DFT results

Task: estimate the DFT (PBEsol) result for Pt5AlP (space group No. 123).
Answer: average volume per atom 15 Å3/atom

Task: estimate the r2SCAN meta-GGA result for ScCdGa (space group No. 187).
Answer: average volume per atom 20 Å3/atom

Q: What does PET-OMat-S (machine-learned potential) give for Ga2GeTe (space group I-42d)?
A: The average volume per atom is 28 Å3/atom.

Q: What does r2SCAN meta-GGA give for V2WRh (space group No. 123)?
A: The average volume per atom is 14 Å3/atom.

Q: What does PET-MAD-S 1.6 (machine-learned potential) give for CsCaScF6 (space group No. 174)?
A: The average volume per atom is 14 Å3/atom.

Task: estimate the PBE0 result for Na2CdCl2Br2 (space group No. 139).
Answer: average volume per atom 29 Å3/atom

Task: estimate the MACE-MPA-0 (machine-learned potential) result for Ba4SnGe3O12 (space group P1).
Answer: average volume per atom 18 Å3/atom

Q: What does DFT (PBEsol) give for Sn2Pt2S2Te5Se (space group No. 8)?
A: The average volume per atom is 25 Å3/atom.